First-principles data

compound & space group & system & functional & remark & result \\
\hline
AcCN2F & P21/m & (010) surface, 12.3 Å film & PBEsol & - & γ_surf 0.70 J m-2 \\
Ni2Ge3O8 & C2/m & (100) surface, 4.7 Å film & r2SCAN & - & largest local spin magnetic moment μ_spin 1.577 μB \\
LuNi2Ru4Y5 & I4/mmm & - & vdW-DF2 & doubtful: it includes the strain energy of another functional's geometry & enthalpy of mixing ΔH_mix from the P4/mmm end members Y3Ru2Ni and Lu3Ru2Ni 1.271 meV atom⁻¹ \\
AgMgSr & - & (100) slab, about 9 Å thick (on the ordered crystal's own axes), with Cd for the outermost Ag & PBEsol & - & work function Φ 3.11 eV \\
Cu2B2S2TeSe & C2 & - & PBEsol & doubtful & harmonic average of the effective mass of holes over crystal directions 0.401 m_e \\
BiTi2 & I4/mmm & - & BEEF-vdW & doubtful: it includes the strain energy of another functional's geometry & enthalpy of formation -0.09 eV per atom \\
BiCsHIn(11-20) & P3m1 & 9.5 Å film & PBEsol & - & E_vac − E_VBM 3.83 eV \\
Co2Ga3V(110) & P4/mmm & 5.9 Å film & PBEsol & doubtful & DOS near E_F (about ±0.2 eV) 0.842 states/eV per atom; spin polarisation near the Fermi level -10.04 %; largest local spin magnetic moment μ_spin 1.089 μB \\
Cd5Te6Zn & R3 & As-for-Te substitution (site 4 of 4), 1 in 12 & HSE06 & - & calculated largest energy gap near the Fermi level 1.460 eV; calculated highest occupied to lowest unoccupied eigenvalue gap 0.000 eV \\
Co3Pt3Ni & R3m & (11-20) surface, 6.6 Å film & MACE-MPA-0 (machine-learned potential) & - & γ_surf 2.09 J m-2 \\
L12 Pt3Ti & Pm-3m & Zn-for-Ti substitution, 1 in 8 & HSE06 & doubtful & substitutional energy 1.06 eV \\
B2C2Mg(001) & Pnnm & 5.5 Å film & r2SCAN & - & E_vac − E_VBM 5.24 eV \\
Al4Cu3La2Zn & P-4m2 & neutral antisite Cu on the Al sublattice (site 1 of 3), 30-atom cell, from the pure elements & PET-OMat-S (machine-learned potential) & - & defect formation energy 1.04 eV \\
MnHgSe2 & R-3m & (11-20) surface, 8.4 Å film & PET-OMat-S (machine-learned potential) & - & γ_surf 0.40 J m-2 \\
Ga2LaZr2(100) & I4/mmm & 8.5 Å film & r²SCAN+SOC & - & work function Φ 3.35 eV \\
ZrPd4Al3 & R-3m & (10-10) surface, 6.3 Å film & HSEsol & - & DOS near E_F (about ±0.2 eV) 0.391 states/eV per atom \\